First-principles data

| Crystal | System | Theory | Remark | Result |
|---|---|---|---|---|
| methylated a-SiO2 slab modeling SiOCH, bearing 2.8 Si-CH3 groups and 1.4 OH groups per nm² | reaction O-H* + Ru(chd)(CO)3 → O-Ru(CO)3(chd·H)* (Ru(chd)(CO)3 = tricarbonyl(1,3-cyclohexadiene)ruthenium) at a full inhibitor layer of acetic acid (bound by AcOH + OH* → C2H3O2* + H2O; 0.7 per nm²), cell footprint 1.45 nm² | r²SCAN+rVV10 | not checked against measurements; a higher saddle may lie on the way; an unconfirmed saddle; one patch of a glass that a learned potential made; the slab may have a lower form | transition-state energy (relative to the separated reactants) 2.26 eV; activation barrier (from the adsorbed state) 2.84 eV; shift of the transition-state energy by the inhibitor (inhibited less uninhibited surface, each at its best site) 1.64 eV |
| carbon-doped oxide (SiCOH) with one CH3 for every three Si (amorphous Si30C10O55H30 model) | reaction Si-O + H2O → Si-OH + H-O of one molecule with one Si-O bond, one typical bond, r = 1.62 Å, θ(Si–O–Si) = 132°, nearest neighbors of attacked Si: 4 O, of leaving O: 2 Si | r²SCAN+rVV10 | barely checked against measurements; the glass is a bond-switching model; probably about 0.2 eV too low, to judge by coupled cluster on molecules | transition-state energy (relative to the free gas and the empty glass) 1.44 eV; activation barrier (from the molecule's lowest state beside the bond) 1.92 eV |
| Si4O5N2 in the amorphous state | reaction Si-O + H2O → Si-OH + H-O of one molecule with one Si-O bond, attack on Si bonded to 3 O and 1 N, cleaving one 1.64 Å bond to O that bridges 2 Si at 94°, site chosen for low TS energy | r²SCAN on r²SCAN+rVV10 geometries | barely checked against measurements; a learned potential made the glass; probably about 0.2 eV too low, to judge by coupled cluster on molecules | transition-state energy (relative to the free gas and the empty glass) 0.40 eV; activation barrier (from the molecule's lowest state beside the bond) 0.79 eV |
| bare Mo(110) | reaction Ru(EtCp)2 → C14H17Ru* + H* (by C-H scission; Ru(EtCp)2 = bis(ethylcyclopentadienyl)ruthenium) at a full inhibitor layer of butylphosphonic acid (bound by BuPO3H2 → PC4H10O3* + ½ H2; 5.9 per nm²), 1.54 nm² cell | r²SCAN+rVV10 | not checked against measurements; a surface atom is drawn up, over an unknown barrier; an inhibitor lifts off the surface, over an unknown barrier; from a constrained structure, not a true saddle; includes a rearrangement of the surface; its electronic state is in doubt; the inhibitors move aside, over an unknown barrier | transition-state energy (relative to the separated reactants) 8.93 eV; activation barrier (from the adsorbed state) 9.48 eV; shift of the transition-state energy by the inhibitor (inhibited less uninhibited surface, each at its best site) 12.02 eV |
| HfO2 in the amorphous state | reaction Hf-O + H2O → Hf-OH + H-O of one molecule with one Hf-O bond, site-averaged over 3 representative bonds | r²SCAN on r²SCAN+rVV10 geometries | barely checked against measurements; a learned potential made the glass; probably about 0.2 eV too low, to judge by coupled cluster on molecules; the search is unsure in glasses with a metal; many such bonds gave no path; at some sites the attacked bond doesn't fully break; at some sites it includes a lasting rearrangement of the glass; at some sites a higher saddle may lie on the way | transition-state energy (relative to the free gas and the empty glass) 2.23 eV |
| clean (111) surface of copper | reaction Hf(NO3)4 → HfN4O12* (with its ring open) at a full inhibitor layer of butanethiol (bound by BuSH → C4H9S* + ½ H2; 6.1 per nm²), cell footprint 1.48 nm² | optB88-vdW//r²SCAN+rVV10 | not checked against measurements; a higher saddle may lie on the way; a surface atom is drawn up, over an unknown barrier; an unconfirmed saddle | transition-state energy (relative to the separated reactants) 1.45 eV; activation barrier (from the adsorbed state) 2.35 eV |
| LaAlO3 in the amorphous state | reaction La-O + NH3 → La-NH2 + H-O of one molecule with one La-O bond, for cleavage of one 2.28 Å bond selected for a low transition-state energy, where the attacked La has 6 O neighbors and the departing O has 3 La neighbors, with angles of 103° and 114° to the bond at that O | r²SCAN on r²SCAN+rVV10 geometries | barely checked against measurements; a learned potential made the glass; other bonds change too; probably about 0.2 eV too low, to judge by coupled cluster on molecules; the search is unsure in glasses with a metal; the attacked bond doesn't fully break | transition-state energy (relative to the free gas and the empty glass) -0.06 eV; activation barrier (from the molecule's lowest state beside the bond) 0.54 eV |
| bare TiN(100) | reaction Ru(PhEt)(Et-chd) → Ru(PhEt)* + Et-chd* (Ru(PhEt)(Et-chd) = (1-ethyl-1,4-cyclohexadiene)(ethylbenzene)ruthenium) at a full inhibitor layer of butylphosphonic acid (bound by BuPO3H2 → PC4H10O3* + ½ H2; 5.6 per nm²), 1.78 nm² cell | r²SCAN+rVV10 | not checked against measurements; a structure isn't fully relaxed; a surface atom is drawn up, over an unknown barrier; from a constrained structure, not a true saddle; its electronic state is in doubt | transition-state energy (relative to the separated reactants) 10.34 eV; activation barrier (from the adsorbed state) 10.86 eV; shift of the transition-state energy by the inhibitor (inhibited less uninhibited surface, each at its best site) 10.23 eV |
| clean (0001) surface of ruthenium | reaction HfCp2Cl2 → C10H9Cl2Hf* + H* (by C-H scission; HfCp2Cl2 = dichlorobis(cyclopentadienyl)hafnium) at a full inhibitor layer of bis(dimethylamino)dimethylsilane (bound by SiMe2(NMe2)2 → SiC6H17N2* + ½ H2; 1.9 per nm²), cell footprint 1.57 nm² | optB88-vdW//r²SCAN+rVV10 | not checked against measurements; an unconfirmed saddle; the inhibitors move aside, over an unknown barrier | transition-state energy (relative to the separated reactants) 0.94 eV; activation barrier (from the adsorbed state) 1.75 eV; shift of the transition-state energy by the inhibitor (inhibited less uninhibited surface, each at its best site) 2.32 eV |
| a-Al2O3 with an OH site density of 7.2 sites/nm² | reaction MoCl5 → MoCl4* + Cl* at a full inhibitor layer of butylsilane (bound by SiH3(nBu) + H* → SiC4H11* + H2; 2.7 per nm²), cell footprint 1.11 nm² | rev-vdW-DF2//r²SCAN+rVV10 | not checked against measurements; an unconfirmed saddle; one patch of a glass that a learned potential made; the slab has a lower form | transition-state energy (relative to the separated reactants) 0.04 eV; activation barrier (from the adsorbed state) 0.91 eV; shift of the transition-state energy by the inhibitor (inhibited less uninhibited surface, each at its best site) 1.45 eV |
| a-SiC:H with 42 at.% H (modeled as Si40C44H60) | reaction Si-C + HF → Si-F + H-C of one molecule with one Si-C bond, lowest obtained in a survey of bonds of the same type | r²SCAN on r²SCAN+rVV10 geometries | barely checked against measurements; the glass is a bond-switching model; probably about 0.2 eV too low, to judge by coupled cluster on molecules | transition-state energy (relative to the free gas and the empty glass) 0.66 eV |
| hydrogenated amorphous carbon (a-C:H) with 36% H (modelled as C96H54) | reaction C=C + H2O → C(OH)-CH of one molecule with one C=C bond, at one 1.34 Å bond picked as typical, with the attacked C bonded to 1 H and 2 C, and the double bond's other C to 1 H and 2 C at angles of 119° and 121° to the bond | r²SCAN+rVV10 | barely checked against measurements; the glass is a bond-switching model; probably about 0.2 eV too low, to judge by coupled cluster on molecules | transition-state energy (relative to the free gas and the empty glass) 2.57 eV; activation barrier (from the molecule's lowest state beside the bond) 2.52 eV |